Calculated properties

When CaNi2Sb2 (space group I4/mmm) is calculated with PBEsol+DMFT, the largest lasting moment of a d shell in the paramagnet is 0.047 μB, the largest instantaneous moment of a d shell is 0.914 μB and the mass enhancement of the quasiparticles is 1.217.